We ran HSE on nitrogen incorporated on the oxygen sublattice in monoclinic HfO2 (on O bonded to 3 Hf at 2.08 Å on average, magnetization 0 μB per cell at charge +5 and 1 μB per cell at charge +4) (remark: it has rearranged away from the named sites; an unsure charge correction; the host also self-traps holes; such energies were too low in their lab check) and found that its optical ionization energy (vertical) for hole detrapping from charge +5 is 1.99 eV.
When carbon in an interstitial position in monoclinic Ga2O3 (total magnetization (μB): 0 for q = +4, 1 for q = +3) is calculated with HISS (remark: one charge is never the lowest (negative U); such values missed their lab check), the vertical defect-to-conduction-band transition energy, initial charge +3 is 4.45 eV.
When an oxygen monovacancy in ZnGaInO4 (P2/m, No. 10) (cations ordered, O site, first shell of 3 In + 1 Zn with mean distance 2.12 Å, m_tot = 1 μB at q = +1 and 0 μB at q = 0, metastable (not lowest-energy) state at q = 0) is calculated with r²SCAN (remark: one charge is never the lowest (negative U); such energies were too low in their lab check), the vertical defect-to-conduction-band transition energy, initial charge 0 is 1.41 eV and the vertical PL energy, valence band hole captured by the defect at q = 0 is 0.38 eV.
When the complex formed by phosphorus incorporated on the carbon sublattice and a silicon monovacancy in 4H-SiC (at the hexagonal Si site and the quasi-cubic C site, total magnetic moment 0 μB (charge -1) and 1 μB (charge -2), metastable state of charge -2) is calculated with r²SCAN (remark: the same atoms are lower as another defect; such energies were too low in their lab check), the vertical defect-to-conduction-band transition energy, initial charge -2 is 0.86 eV and the vertical PL energy, valence band hole captured by the defect at q = -2 is 1.74 eV.
When an oxygen monovacancy in quartz (SiO2) (P3_221, No. 154) (total magnetization (μB): 0 for q = 0, 1 for q = -1) is calculated with DD-r2SCAN (remark: the same atoms are lower as another defect; such values missed their lab check), the vertical defect-to-conduction-band transition energy, initial charge -1 is 3.02 eV and the vertical PL energy, valence band hole captured by the defect at q = -1 is 7.56 eV.
We ran HSE on interstitial F in monoclinic ZrO2 (P21/c) (net spin 2 μB at charge +1 and 1 μB at charge 0, in a metastable form at charge +1) (remark: the same atoms are lower as another defect; the host also self-traps holes; such energies were too low in their lab check) and found that its optical ionization energy (vertical) for hole detrapping from charge +1 is 1.48 eV.
When an oxygen self-interstitial in bixbyite In2O3 (Ia-3, No. 206) (total magnetization (μB): 1 for q = -1, 0 for q = -2) is calculated with r²SCAN (remark: one charge is never the lowest (negative U); such energies were too low in their lab check), the vertical defect-to-conduction-band transition energy, initial charge -2 is 1.00 eV.
We ran r²SCAN on the complex formed by a substitutional palladium impurity and hydrogen in an interstitial position in Si (total magnetization (μB): 1 for q = 0, 0 for q = -1) (remark: the spin is unsure; such energies were too low in their lab check) and found that its vertical defect-to-conduction-band transition energy, initial charge -1 is 0.30 eV, its vertical PL energy, valence band hole captured by the defect at q = -1 is 0.47 eV and its optical ionization energy (vertical) for hole detrapping from charge 0 is 0.75 eV.
When niobium incorporated on the silicon sublattice in beta-Si3N4 (P6_3/m, No. 176) (total magnetization (μB): 2 for q = -1, 1 for q = -2) is calculated with HISS (remark: such values missed their lab check), the vertical defect-to-conduction-band transition energy, initial charge -2 is 1.97 eV and the vertical PL energy, valence band hole captured by the defect at q = -2 is 4.66 eV.
We ran DD-r2SCAN on an oxygen monovacancy in hexagonal La2O3 (on O bonded to 4 La at 2.39 Å on average, magnetization 1 μB per cell at charge -1 and 2 μB per cell at charge -2, not the lowest-energy form at charge -1) (remark: one charge is never the lowest (negative U); the spin is unsure; such values missed their lab check) and found that its vertical defect-to-conduction-band transition energy, initial charge -2 is 1.59 eV.
When rhodium in an interstitial position in GaN (total magnetization (μB): 2 for q = +1, 1 for q = 0) is calculated with HISS (remark: such values missed their lab check), the vertical defect-to-conduction-band transition energy, initial charge 0 is 2.58 eV and the vertical PL energy, valence band hole captured by the defect at q = 0 is 1.48 eV.